* tetragonal Ba2FeMoSe6 [I4/m, #87]: AM05 (remark: doubtful) net magnetic moment 0.19 μB per atom
* stannite Cu2HgGeS4, +2.25% axial strain in the [110] direction: r2SCAN mean transverse strain -0.729 %
* tetragonal As2OTe2 [P4/nmm, #129]: r²SCAN+rVV10 calculated band gap 0.00 eV
* rhombohedral zinc silicon nitride (ZnSiN2) [R3m, #160], biaxial ε∥ = +0.8%, (0001) plane: PBE lowest optical phonon at the zone centre (negative if imaginary) 165.4 cm⁻¹
* monoclinic Pt2TeSe3 [P2/m, #10], biaxial ε∥ = +1%, (001) plane: r²SCAN+D3(BJ) volume 21.8 Å³ per atom
* orthorhombic CoNi2Si6 [Immm, #71], +2% axial strain in the [010] direction: LDA density of states within about 0.2 eV of the Fermi level 0.159 states/eV per atom
* GaB2N2P [P3m1]: r2SCAN volume 9.8 Å³ per atom
* orthorhombic Sr2YTaF12 [C222, #21]: PBEsol formation energy -3.75 eV per atom
* monoclinic SnGe3O8 [C2/m, #12]: r²SCAN+rVV10 calculated smallest direct gap 1.478 eV
* Pb2ZnCl6 [I4/mmm]: PET-OMAD-S (machine-learned potential) lowest optical phonon at the zone centre (negative if imaginary) -67.58 cm⁻¹
* trigonal CdZnS2 [P3m1, #156], biaxial ε∥ = +1%, (0001) plane: PBEsol lowest optical phonon at the zone centre (negative if imaginary) 34.80 cm⁻¹
* gamma-Si3N4 [Fd-3m]: PET-OMAD-S (machine-learned potential) energy relative to the P31c structure 76.43 meV/atom